First-principles data

GFN1-xTB (tight binding) predicts that a B dopant on a C site (site 1 of 4) in SnSi₅C₄Ge₂ [Pmm2] (1 of 16 replaced) has a DOS near E_F (about ±0.4 eV) of 0.092 states/eV per atom.